Computed values

| Crystal | Space group | Functional | Remark | Result |
|---|---|---|---|---|
| Cu$_2$C$_4$N$_2$H$_4$SI$_2$ | P$\bar{1}$, no. 2 | r2SCAN+rVV10 | - | elastic stiffness C24 -3.4 GPa; elastic stiffness C25 -0.1 GPa; elastic stiffness C26 -4.0 GPa; elastic stiffness C34 -0.6 GPa; elastic stiffness C35 1.2 GPa; elastic stiffness C36 -1.0 GPa |
| CaBi2O3(TeO3) | R3 | r2SCAN | - | elastic stiffness C15 14.0 GPa |
| Ni3Fe4(PO4)6 | P-1 | r2SCAN+U | - | elastic stiffness C44 53.5 GPa; elastic stiffness C55 58.8 GPa; elastic stiffness C66 57.3 GPa; elastic stiffness C14 -9.8 GPa; elastic stiffness C15 -11.5 GPa; elastic stiffness C16 3.8 GPa |
| SiSe | Imma, no. 74 | r2SCAN+rVV10 | elastically unstable | elastic stiffness C44 -5.6 GPa; elastic stiffness C55 13.4 GPa; elastic stiffness C66 8.5 GPa |
| Cu$_2$MgSiSe$_2$S$_2$ | C2, no. 5 | r2SCAN | - | elastic stiffness C11 109 GPa; elastic stiffness C12 61.4 GPa; elastic stiffness C13 46.1 GPa; elastic stiffness C22 101 GPa; elastic stiffness C23 63.4 GPa; elastic stiffness C33 112 GPa |
| C$_{12}$H$_{10}$Cl$_2$HgN$_4$ | P$\bar{1}$, no. 2 | r2SCAN+rVV10 | - | elastic stiffness C45 -1.3 GPa; elastic stiffness C46 2.4 GPa; elastic stiffness C56 -0.2 GPa |
| Sc$_5$ZrIn$_4$ | P4/mmm, no. 123 | r2SCAN | - | elastic stiffness C11 118 GPa; elastic stiffness C12 38.7 GPa; elastic stiffness C13 60.8 GPa; elastic stiffness C33 98.3 GPa; elastic stiffness C44 63.5 GPa; elastic stiffness C66 43.2 GPa |
| CaP3 | C2/m | r2SCAN | - | elastic stiffness C46 -8.6 GPa |